{"compound": "SrPb2Te3", "space_group": "P-3m1", "method": "DFT-HSE06", "mean atomic volume [A^3/atom]": 35.7}
{"compound": "potassium tantalum niobium oxide (K2TaNbO6)", "space_group": "Imm2, orthorhombic", "method": "MACE-MPA-0 (machine-learned potential)", "mean atomic volume [A^3/atom]": 13.4}
{"compound": "intermetallic VMnAl2", "space_group": "P4/mmm, tetragonal", "system": "biaxially strained by +3% in the (001) plane", "method": "SevenNet-0 (machine-learned potential)", "mean atomic volume [A^3/atom]": 13.9}
{"compound": "cesium manganese iron oxide (CsMnFeO6)", "space_group": "P-31m, trigonal", "method": "PET-OMat-S (machine-learned potential)", "remark": "not the ground state", "mean atomic volume [A^3/atom]": 16.3}
{"compound": "Cd2SeTe3Zn2", "space_group": "Fmm2, orthorhombic", "system": "ordered, space group C2", "method": "DFT-PBEsol", "mean atomic volume [A^3/atom]": 29.4}
{"compound": "cesium scandium copper fluoride (CsScCuF6)", "space_group": "P312, trigonal", "method": "DFT-r2SCAN", "mean atomic volume [A^3/atom]": 18.5}
{"compound": "Al2As3In3Sb2", "space_group": "Imm2, orthorhombic", "system": "biaxially strained by +2% in the (010) plane", "method": "N12", "mean atomic volume [A^3/atom]": 28.8}
{"compound": "Cd2Mg2S3Se", "space_group": "Pmm2, orthorhombic", "method": "DFT-HSE06", "mean atomic volume [A^3/atom]": 24.9}